Formula, Symmetry, Case, Theory, Remark, Quadrupole interaction constant eQV_zz/h for zirconium-91 [MHz]
monoclinic ZrO2, #14, "nearest-neighbor Ti_Zr–F_i pair, charge -2, spin 1/2, about C1 symmetry, nucleus: Zr with 7 O at 2.03 to 2.33 Å, 3.74 Å from the atom with the most spin", PBEsol on HSE06 geometries, not checked against measurements, -33.8